Computed values

Q: What does DFT-HSE06 give for Li<sub>2</sub>SiWO<sub>6</sub> in R3?
A: The theoretical band gap is 4.6 eV.

Q: What does DFT-PBEsol give for RbIrS2 in P-3m1 (remark: without LO-TO splitting)?
A: The maximum zone-center phonon frequency (no LO-TO splitting) is 344 cm⁻¹.

Q: What does DFT-PBEsol give for TaCu<sub>5</sub> in P-62m (under uniaxial strain of +1% in the [0001] direction)?
A: The density of electronic states g(E) within roughly 0.2 eV on either side of the Fermi level is 0.418 states/eV per atom, the E<sub>strain</sub> is 0.794 meV/atom and the axial stress under uniaxial loading (tensile positive) is 2.500 GPa.

Q: What does DFT-r2SCAN give for Gd2Au2In in P4/mbm?
A: The net spin moment is 3.0 μB per atom.

Q: What does DFT-HSE06 give for MnPdP in P-62m (magnetic ordering: UUD)?
A: The net spin moment is 0.4 μB per atom.

Task: estimate the r2SCAN+D3(BJ) result for MgAl<sub>2</sub>SnO<sub>6</sub> in P-3m1 (under an applied pressure of 1.5 GPa).
Answer: 50th-percentile optical transition energy 10.79 eV

Q: What does DFT-r2SCAN give for CaSnS<sub>2</sub> in P4/mmm?
A: The cell volume per atom is 24 A^3/atom.

Q: What does rMGGAC give for TaNi<sub>5</sub>Al<sub>4</sub> in P4/mmm?
A: The density of electronic states g(E) within roughly 0.2 eV on either side of the Fermi level is 0.529 states/eV per atom.

Q: What does TM give for Pd<sub>2</sub>CuIn in P4/mmm ((110)-plane biaxial strain: -1%)?
A: The theoretical band gap is 0.0 eV.

Task: estimate the MGGAC result for KBrF<sub>2</sub> in R-3m.
Answer: theoretical minimum direct energy gap 3.896 eV

Q: What does DFT-HSE06 give for Ti2FeIr2PdAl2 in P-4m2?
A: The cell volume per atom is 14 A^3/atom.

Q: What does PET-OMat-S (machine-learned potential) give for Pt<sub>2</sub>AgCu<sub>2</sub> in I4mm?
A: The stiffness matrix element C44 is 74.49 GPa, the ν<sub>VRH</sub> is 0.346, the polycrystalline longitudinal sound velocity is 4.035 km/s, the aggregate shear-wave velocity V<sub>S</sub> is 1.957 km/s and the θ<sub>D</sub> from the mean sound velocity is 268.7 K.